Simulation summary

[r2SCAN on r2SCAN+rVV10 geometries] clean W(110), adsorbed product of the step WCl4* → WCl3* + Cl* (earlier: WCl5 dissociates at its bond to Cl), coverage 0.88 per nm² (remark: the product may have lower forms): electron work function (EWF) with adsorbate = 4.42 eV
[r2SCAN] non-crystalline Ga2O3, O atom (bonded to 3 Ga; 2.70 Å from the defect) at an O vacancy (charge 0; the missing O was bonded to 3 Ga; nearest metals Ga at 1.4 Å, Ga at 1.7 Å, Ga at 2.3 Å, Ga at 3.3 Å and Ga at 3.4 Å) (remark: such values missed their lab check; a learned potential made the glass; includes a lasting rearrangement of the glass): ¹⁷O QCC (C_Q) = 6.59 MHz, EFG tensor asymmetry = 0.38
[PBEsol on HSE06 geometries] o-HfO2 (space group Pca2_1), Mg_Hf–Mg_Hf center, charge -1, spin 1/2, about C1 symmetry, nucleus: Mg with 7 O at 1.95 to 2.35 Å, part of the defect, 2.06 Å from the atom with the most spin (remark: this charge is never the stable one; the electron may be partly the host's own; the sign means little, as η is near 1): ²⁵Mg quadrupolar coupling constant C_Q = 5.81 MHz
[r2SCAN] sodium impurity at the CSL Σ5 (310)[001] symmetric tilt boundary in fcc copper, most stable site, one solute atom per 0.81 nm²: shortest Na–Cu interatomic distance involving the solute = 2.72 Å, Na solute charge from Bader analysis = 0.77 e, V_Vor(Na solute) = 15.4 Å^3